Calculated properties

Within ωB97X-D3(BJ), gaseous GeCl3(dmp)⁻ (doublet, anion of: trichloro(3-dimethylaminopropyl)germane) is found to have a ∠C–Ge–N of 78 °, a smallest Cl–Ge–Cl valence angle of 96 °, a largest Cl–Ge–Cl bond angle of 161 °, a minimum bond angle θ(Cl–Ge–N) of 83 ° and a largest ∠Cl–Ge–N of 176 °.